Compound & Symmetry & System & Functional & Volume [Å³ per atom] \\
\hline
Ni$_3$Pd & Fm$\bar{3}$m & - & SevenNet-0 (machine-learned potential) & 12.1 \\
LaYAl$_2$O$_6$ & I$\bar{4}$2m & - & DFT-PBEsol & 10.4 \\
ZnSnO3 & R32 & at 10 GPa & DFT-PBEsol & 10.9 \\
ordered Mg$_{0.125}$Zn$_{0.875}$Se & Pm & - & SevenNet-l3i5 (machine-learned potential) & 24.1 \\